r²SCAN+D3(BJ) predicts that C6H4ClNO2 (space group No. 2) (pressurized to 3 GPa) (remark: doubtful: the cell isn't fully relaxed) has a hole mass (harmonic mean over directions) of 3.108 m_e. DFT-PBEsol predicts that NaLiZrF6 (space group No. 149) (remark: doubtful) has a hole mass (harmonic mean over directions) of 6.849 m_e. DFT-PBEsol gives Ag3I2ClBr6 (space group C2/m) (remark: doubtful: the gap is so narrow that the bands may be inverted) a hole mass (harmonic mean over directions) of 0.982 m_e. r²SCAN+D3(BJ) gives C16H14IN3Se2 (space group P1) (remark: doubtful) a hole mass (harmonic mean over directions) of 4.072 m_e. DFT (LDA) gives MgPbSe2 (space group No. 122) a hole mass (harmonic mean over directions) of 0.707 m_e, an elastic constant C11 of 52.43 GPa, an elastic constant C12 of 43.80 GPa, an elastic constant C13 of 41.84 GPa and an elastic constant C33 of 42.98 GPa. HSE06+D3(BJ) gives C20H17ClN2O4 (space group No. 1) (pressurized to 3 GPa) (remark: doubtful) a hole mass (harmonic mean over directions) of 2.325 m_e. GFN1-xTB (tight binding) predicts that W4S7Te (space group P3m1) (remark: doubtful) has a hole mass (harmonic mean over directions) of 0.954 m_e. DFT-PBEsol predicts that Pb5ZnSe6 (space group No. 12) (uniaxially strained by +3% along [001]) (remark: doubtful: the gap is so narrow that the bands may be inverted) has a hole mass (harmonic mean over directions) of 0.163 m_e. TASK predicts that hafnium dioxide (space group No. 31) (+1.12% [100]/[010] shear strain) (remark: doubtful) has a hole mass (harmonic mean over directions) of 3.356 m_e. DFT (r2SCAN) gives ScCuS2 (space group R-3m) a hole mass (harmonic mean over directions) of 0.498 m_e, an elastic constant C11 of 91.08 GPa, an elastic constant C12 of 32.85 GPa, an elastic constant C13 of 56.07 GPa and an elastic constant C33 of 237.2 GPa. LAK predicts that BaHSeI (space group No. 186) (same cell size and shape as BaHSI) (remark: doubtful) has a hole mass (harmonic mean over directions) of 2.056 m_e. DFT (r2SCAN) predicts that In3Ga3AsP5 (space group No. 6) has a hole mass (harmonic mean over directions) of 0.255 m_e.